formula & space group & functional & remark & result \\
\hline
hafnium carbodiimide & Pn$\bar{3}$m & r2SCAN+rVV10 & without LO-TO splitting & highest phonon wavenumber at q = 0 (without LO–TO splitting) 2298 cm-1 \\
CsRbSeO4 & Cmcm & r²SCAN & - & density ρ 3.96 g/cm^3; decomposition energy ΔE$_{d}$ (compound minus competing phases) 23 meV atom⁻¹; atomization energy per atom 3.72 eV/atom \\